Calculated properties

According to PET-OMat-S (machine-learned potential), CeLiBi in F-43m has a Voigt–Reuss–Hill shear modulus of 21.85 GPa, a Hill-averaged Young's modulus of 56.72 GPa, an elastic stiffness c11 of 84.98 GPa, an elastic stiffness c12 of 27.77 GPa, an elastic stiffness c44 of 18.23 GPa and a Poisson's ratio (Voigt–Reuss–Hill average) of 0.298.
According to PET-OMat-S (machine-learned potential), Ge2SeTe in P4/mmm (at 1.5 GPa) has a Voigt–Reuss–Hill shear modulus of 31.69 GPa, a Hill-averaged Young's modulus of 79.69 GPa, an elastic stiffness c11 of 96.44 GPa, an elastic stiffness c12 of 62.13 GPa, an elastic stiffness c13 of 5.94 GPa and an elastic stiffness c33 of 151.9 GPa.
At the r2SCAN meta-GGA level, strontium disilicide in P4332 shows a Voigt–Reuss–Hill shear modulus of 35.37 GPa, a Hill-averaged Young's modulus of 89.47 GPa, an elastic stiffness c11 of 92.01 GPa, an elastic stiffness c12 of 49.15 GPa, an elastic stiffness c44 of 49.48 GPa and a Poisson's ratio (Voigt–Reuss–Hill average) of 0.265.
At the PET-OMat-S (machine-learned potential) level, Al2Sc2InN5 in C2/m shows a Voigt–Reuss–Hill shear modulus of 130.4 GPa and a Hill-averaged Young's modulus of 319.8 GPa.
At the DFT (PBE) level, GeSi7 in P-4m2 shows a Voigt–Reuss–Hill shear modulus of 61.18 GPa, a Hill-averaged Young's modulus of 148.2 GPa, an elastic stiffness c11 of 175.4 GPa, an elastic stiffness c12 of 27.34 GPa and an elastic stiffness c13 of 54.14 GPa.
According to SevenNet-l3i5 (machine-learned potential), iron manganese boride (FeMnB8) in P2/m has a Voigt–Reuss–Hill shear modulus of 105.9 GPa and a Hill-averaged Young's modulus of 277.9 GPa.
At the PET-OMAD-S (machine-learned potential) level, magnesium zinc tungsten oxide (MgZnW2O8) in P2 shows a Voigt–Reuss–Hill shear modulus of 56.48 GPa, a Hill-averaged Young's modulus of 150.1 GPa, a Poisson's ratio (Voigt–Reuss–Hill average) of 0.329, a polycrystalline longitudinal elastic wave velocity vl of 5.477 km/s, a shear sound speed (polycrystalline) of 2.764 km/s and a Debye temperature from elastic constants of 415.4 K.
At the MACE-MPA-0 (machine-learned potential) level, MgZnSe2 in R3m shows a Voigt–Reuss–Hill shear modulus of 20.79 GPa, a Hill-averaged Young's modulus of 54.88 GPa, an elastic stiffness c11 of 84.88 GPa, an elastic stiffness c12 of 37.37 GPa, an elastic stiffness c13 of 30.26 GPa and an elastic stiffness c33 of 92.23 GPa.
At the PET-OMat-S (machine-learned potential) level, CoPt2Cu in R3m shows a Voigt–Reuss–Hill shear modulus of 80.75 GPa, a Hill-averaged Young's modulus of 213.4 GPa, an elastic stiffness c11 of 358.5 GPa, an elastic stiffness c12 of 146.7 GPa, an elastic stiffness c13 of 124.8 GPa and an elastic stiffness c33 of 296.8 GPa.
According to PET-OMAD-S (machine-learned potential), Cd4Hg2SSe5 in P3m1 has a Voigt–Reuss–Hill shear modulus of 14.02 GPa, a Hill-averaged Young's modulus of 38.57 GPa, an elastic stiffness c11 of 70.74 GPa, an elastic stiffness c12 of 44.99 GPa, an elastic stiffness c13 of 38.23 GPa and an elastic stiffness c33 of 82.32 GPa.
According to MACE-MPA-0 (machine-learned potential), gold silver indium antimonide (AuAg8In2Sb) in Amm2 has a Voigt–Reuss–Hill shear modulus of 15.73 GPa, a Hill-averaged Young's modulus of 43.92 GPa, a Poisson's ratio (Voigt–Reuss–Hill average) of 0.396, a polycrystalline longitudinal elastic wave velocity vl of 3.023 km/s, a shear sound speed (polycrystalline) of 1.256 km/s and a Debye temperature from elastic constants of 157.0 K.
According to PET-OMAD-S+D3(BJ) (machine-learned potential), potassium gold zirconium sulfide (KAuZrS3) in Cmcm has a Voigt–Reuss–Hill shear modulus of 29.67 GPa, a Hill-averaged Young's modulus of 73.81 GPa, a Poisson's ratio (Voigt–Reuss–Hill average) of 0.244, a polycrystalline longitudinal elastic wave velocity vl of 3.929 km/s, a shear sound speed (polycrystalline) of 2.286 km/s and a Debye temperature from elastic constants of 275.2 K.